Simulation summary

formula; system; method; remark; result
CH3-terminated amorphous SiO2 (4.1 Si-CH3 nm⁻²); "Cl atom (in Cl3Hf; bonded to Hf; one of 3 alike) of reacted HfCl4 (split into Cl3Hf (on O) and Cl (on Si)), adsorption density 0.69 nm⁻²"; r²SCAN ΔSCF on r²SCAN+rVV10 geometries; "its lab check passed, but had no case like this; one small patch, and a learned potential made the glass; other products may be lower"; BE(Cl 2p3/2) relative to E_vac of the surface prior to adsorption (single-line experimental calibration) 204.71 eV
glassy InGaZnO4; "O atom (neighbours Ga at 1.89 Å (which has 4 O), Zn at 1.98 Å (4 O), Zn at 2.07 Å (4 O), In at 2.24 Å (5 O); 3.23 Å from the defect) at an O vacancy (charge +2; the missing O was bonded to 1 In, 1 Ga and 1 Zn; nearest metals Zn at 2.0 Å, Ga at 2.3 Å, In at 2.5 Å, Ga at 3.1 Å and Ga at 3.3 Å)"; HSE06 ΔSCF on r²SCAN geometries; "not checked against measurements; a learned potential made the glass; without the cell's charged background, about 0.2 eV higher per unit of positive charge"; ΔBE(O 1s) relative to the O mean in the defect-free film 0.81 eV
β-trisilicon tetranitride; point defect N_i, net spin moment: 0 μB for charge +1, 1 μB for charge 0; HISS; this method missed its lab check; "trap level E_t − E_v (+/0) 1.56 eV; donor ionization energy (+/0) 5.06 eV"
(010) 180° DW in polar Pca21-phase HfO2; tetragonal pattern retained, polar layers in registry, -2% biaxial strain perpendicular to the polar axis; LDA on r²SCAN+rVV10 geometries; not checked against measurements; "domain-wall energy 512.6 mJ/m²; energy barrier for collective wall migration by one step (O remains in its cation tetrahedron) 22.5 mJ/m²"
a-InGaZnO (In:Ga:Zn = 10:1:1); "In atom (bonded to 4 O; to 5 O without the defect; 2.54 Å from the defect) at an O vacancy (charge +2; the missing O was bonded to 4 In; nearest metals In at 2.1 Å, In at 2.4 Å, In at 2.6 Å, In at 2.6 Å and Zn at 3.4 Å)"; HSE06 on r²SCAN geometries; "such values missed their lab check, which had only other elements; a learned potential made the glass"; indium-115 quadrupolar coupling C_Q -297 MHz
Ru(0001) slab with an adatom; added Ru atom (originally bonded to 3 Ru) carrying 1 CO, surface unit cell of 1.57 nm²; r²SCAN+rVV10; its electronic state is in doubt; "Bader charge q of the ruthenium atom 0.14 e; Q_Bader(ligands, total) -0.42 e; outward relaxation of the Ru atom 0.06 Å; length of the shortest bond between Ru and a surface atom 2.39 Å; number of bonds still linking the Ru atom to the surface 3"
a-InGaZnO (In:Ga:Zn = 1:3:2); "O atom (bonded to 1 Ga and 3 Zn; 3.16 Å from the defect) at an O vacancy (charge +2; the missing O was bonded to 1 In, 1 Ga and 1 Zn; nearest metals Zn at 2.4 Å, In at 2.5 Å, Ga at 2.8 Å, Zn at 3.1 Å and Zn at 3.3 Å)"; HSE06 on r²SCAN geometries; "such values missed their lab check; a learned potential made the glass"; C_Q(¹⁷O) 2.86 MHz
the gas-phase dissociation IrClBr3 → IrClBr2 + Br; -; r²SCAN-D4//ωB97X-D3(BJ); "not checked against measurements; a ground state's spin is unsure"; bond strength (BDE, 0 K) 2.00 eV
electron-induced loss of a singly charged bromine cation from gas-phase NbO2Br leaving neutral NbO2 and 2 free electrons; -; ωB97M-V//ωB97X-D3(BJ); not checked against measurements; thermodynamic threshold energy at 0 K 15.79 eV
pristine bixbyite In2O3(111) surface; reaction In(HCOO)* + HCOOH(g) → In(HCOO)2* + H* (on O) at a top In atom (originally bonded to 5 O), surface unit cell of 1.78 nm²; r²SCAN+rVV10; "not checked against measurements; a state may be metastable"; reaction energy of ligand uptake -1.49 eV
c-boron monoarsenide; point defect Mo_B, within the relaxation time approximation at 300 K, 1 × 10^20 defects per cm^3, each with charge +1 and 2 unpaired electrons, no scattering by free carriers; HSE06 (partly with r²SCAN force constants) + T-matrix and Boltzmann transport; "the same calculation in r2SCAN missed its lab check on dopants that give free carriers; leaves out scattering by the defect's spin or reorientation; from a small supercell, whose images affect the defect strongly"; "phonon frequency at 50% cumulative lattice thermal conductivity 3.5 THz; phonon mean free path at 50% cumulative thermal conductivity 140 nm"
3C-carborundum; Ga_i diffusion, path: the lowest for long-range travel, charge +3; r2SCAN; not checked against measurements; E_mig 2.74 eV
pristine (001) facet of C54-type TiSi2; "surface Ti atom (bonded to H and 8 Si, and to C and Zn of the adsorbate; 0.1 Å above the adsorbate-free surface's top heavy atom; one of 2 alike) beside intact adsorbed ZnEt2, adsorption density 0.64 nm⁻²"; r²SCAN ΔSCF on r²SCAN+rVV10 geometries; "its lab check passed, but had no case like this; the thin slab distorts; the surface is metastable, as it has a lower form; its calibration, in a metal, may not carry over"; Ti 2p3/2 binding energy (referenced to the Fermi level, calibrated to one measured line) 454.08 eV
dissociative electron attachment to gas-phase MoOF3 yielding O⁻ and MoF3; -; r²SCAN-D4//ωB97X-D3(BJ); not checked against measurements; thermodynamic threshold energy at 0 K 4.77 eV
SiO2 on Si0.5Ge0.5(001) pseudomorphic to Si; Si dangling bond (backed by two Si and one Ge, a centre of the Pb family) near the interface, 0.9 Å from interface 1 on the Si0.5Ge0.5 side; HSE06; "one site in one model; this method failed its lab check on Si and SiC"; (0/-1) charge transition level above the VBM of Si0.5Ge0.5 0.30 eV
the aqueous cleavage of the Ge-O bond of Ge(OH)3-OGe(OH)3 (a cluster model of GeO2) by HF; 3 further explicit waters, etchant at 1 mol/L, associative path; r²SCAN-D4/SMD//B3LYP-D4; "this method missed its lab check; the change with temperature is unreliable"; lg(k/s⁻¹) per bond from Eyring theory at 80 °C and c(etchant) = 1 mol/L 7.8
the aqueous cleavage of the Si-Si bond of SiHF-Si on an edge of a ten-atom cage cut from silicon and capped with H, as on a (100) face (a cluster model of silicon) by HF; 3 further explicit waters, etchant at 1 mol/L, associative path; ωB97M-V/SMD//B3LYP-D4; this method missed its lab check; relative electronic energy of the product complex (separated reactants set to zero) -109.1 kJ mol⁻¹
H2(ads) → 2 H(ads) on Mo(110) with 10.7 preadsorbed O atoms per nm²; 1.12 nm² surface supercell; harmonic transition-state theory on RPBE//rev-vdW-DF2; "the layer rearranges into a lower form than its reference; the layer has a lower arrangement that the search missed"; 300 °C reverse rate constant per site at unit coverages, log10(k/s⁻¹) 6.4
reaction CNH2* → NH2* + C* on Si-terminated hexagonal MoSi2(10-11); -; harmonic transition-state theory on rev-vdW-DF2; this method missed its lab check on barriers; "log10(k_f/s⁻¹) at 200 °C -1.0; log10(k_f/s⁻¹) at 300 °C 1.4; log10(k_f/s⁻¹) at 400 °C 3.1; 300 °C reverse rate constant per site at unit coverages, log10(k/s⁻¹) -7.1"
α-aluminum(III) oxide; point defect C_Al, lowest-energy configuration for each charge state; DD-r²SCAN; "the supercell may bias an open shell's anisotropy; not checked against measurements"; "dE_f/dε for biaxial strain in the (001) plane, tension positive, q = 0 161 meV/%; formation energy change per unit tensile strain under [100] uniaxial stress, defect charge 0 57 meV/%"
monoclinic zirconium(IV) oxide; point defect Re_Zr, net spin moment: 1 μB for charge -4, 0 μB for charge -5; HSE06; "one charge is never the lowest (negative U); the host also self-traps holes; such values missed their lab check"; PL band width W(0 K) for hole capture by the -5 state 0.48 eV
first transition state in the aqueous oxidation of the Si-Ge bond of SiH2(OH)-Ge(SiH3)3 (a cluster model of SiGe) by peracetic acid; "3 further explicit waters, etchant at 1 mol/L, multistep oxidation; at this point: Si-O forms and H transfer"; ωB97M-V/SMD//B3LYP-D4; -; "Wiberg bond index of the Si–Ge bond to the leaving group 0.89; charge of the central Si in Knizia's intrinsic atomic orbital scheme 0.94 e; IAO partial charge of the leaving germanium atom -0.34 e; Wiberg bond index of the forming Si–O bond 0.30"
antiferrodistortive strontium titanium trioxide; point defect V_Ti, charge -1, spin 1/2, about C1 symmetry, nucleus: O with 1 O at 1.32 Å and 2 Sr at 2.49 to 2.50 Å, part of the defect and with the most spin; HSE06; "this charge is never the stable one; the state is in doubt; some of the distortion may be the host's own"; "¹⁷O HFC principal value A_ii (lowest in magnitude) 40.4 MHz; intermediate-magnitude principal value of the ¹⁷O hyperfine tensor 43.3 MHz; largest-magnitude principal value of the ¹⁷O hyperfine tensor -226 MHz; core spin-polarisation contribution to A_iso(¹⁷O) 73.6 MHz"
nitrided SiO2 on Si(001); Si dangling bond (backed by three Si, a centre of the Pb family) near the interface, 1.0 angstroms inside the silicon from interface 1; TASK; "one site in one model; the same calculation in HSE06 failed its lab check"; effective correlation energy U for defect charge q = 0 1.33 eV
monoclinic gallium sesquioxide; point defect Co_Ga, charge -1, spin 3/2, on the Ga site with 6 O at a mean 2.00 Å, about Cs symmetry, nucleus: Ga with 4 O at 1.84 Å, 3.26 Å from the atom with the most spin; r²SCAN on HSE06 geometries; "the isotropic part lacks core polarization; in a test radical the isotropic part was over 25% off the all-electron value"; "⁶⁹Ga isotropic hyperfine coupling 3.62 MHz; ⁶⁹Ga anisotropic hyperfine parameter b (A∥ = a + 2b) 0.45 MHz"
Ti(CH3CH(CH3)O) surface species on TiN(100) whose outermost layer consists of N and Ti atoms; -; rev-vdW-DF2; -; "Bader net charge Q_ads 0.19 e; work function shift on adsorption at 1 adsorbate per 1.07 nm² -0.21 eV; top harmonic vibrational frequency of the adsorbed species 3010 cm^-1"
(2×1) Si(100) with Cl on every dimer atom, one each; etch step (*Si)2(*SiCl)Si• + CH3Cl(g) → (*Si)2(*SiCl)SiCl + CH3(g) (the dangling bond taking Cl from CH3Cl), surface unit cell of 1.18 nm²; r²SCAN+rVV10; "this method missed its lab check on barriers; semilocal DFT tends to lower or remove radicals' barriers"; "activation barrier relative to the adsorbed state 0.21 eV; TS energy relative to separated reactants -0.06 eV; activation energy of the reverse reaction, measured from the adsorbed products 0.61 eV; overall energy barrier, desorption included (largest energy rise from any state to any later state) 0.21 eV"
non-polar orthorhombic (Pbcn) HfO2 with Lu on 3.12% of the cation sites and Ta on 3.12% of the cation sites; stress-free, one quasi-random Hf30LuTaO64 cell; r²SCAN+rVV10; -; "ECN(Lu) 5.9; mean bond distance of Lu to its bonded neighbours 2.185 Å; ECN(Hf) 5.8; mean bond distance of Hf to its bonded neighbours 2.080 Å; ECN(Ta) 5.8; mean bond distance of Ta to its bonded neighbours 1.989 Å"
amorphous In-Ga oxide (In:Ga = 1:5); "O atom (neighbours Ga at 1.84 Å (which has 4 O), Ga at 1.85 Å (4 O), Ga at 1.96 Å (5 O); H at 2.12 Å; 2.12 Å from the defect) at interstitial H (charge 0; as unbonded H; nearest metals Ga at 2.2 Å, Ga at 2.9 Å, Ga at 3.0 Å, Ga at 3.1 Å and Ga at 3.1 Å)"; r2SCAN; "a learned potential made the glass; this form is never the stable one in HSE06"; "contact hyperfine parameter for O-17 -53.7 MHz; smallest-magnitude principal component of the oxygen-17 hyperfine interaction -37.7 MHz; intermediate-magnitude principal value of the ¹⁷O hyperfine tensor -37.8 MHz; largest-magnitude principal value of the ¹⁷O hyperfine tensor -85.6 MHz"
gas-phase dissociation SiMe2(OMe) → SiMe2 + OCH3; -; B2GP-PLYP-D3(BJ)//ωB97X-D3(BJ); not checked against measurements; bond strength (BDE, 0 K) 3.83 eV
clean Cu(111) surface; "reaction RuCp2 → C10H9Ru* + H* (by C-H scission; RuCp2 = bis(cyclopentadienyl)ruthenium) at a full inhibitor layer of aniline (bound by aniline → C6H6N* + ½ H2; 5.4 per nm²), less one molecule per cell,, 1.48 nm² periodic slab, gas held at 10 Pa"; transition-state theory on r²SCAN+rVV10; "not checked against measurements; a higher saddle may lie on the way; assumes that the H is carried off; with estimated vibrations"; "log₁₀ of the net reaction rate per surface site (s⁻¹) at 150 °C, side reactions ignored -31.8; log₁₀ of the net reaction rate per surface site (s⁻¹) at 250 °C, side reactions ignored -25.7; log₁₀ of the net reaction rate per surface site (s⁻¹) at 350 °C, side reactions ignored -21.5"
elementary step AlH3* → AlH2* + H* at the Al/Co-terminated (110) surface of CoAl; -; optB88-vdW//rev-vdW-DF2; this method puts whole depositions too far uphill; ΔE_r (each adsorbed species calculated separately) -0.16 eV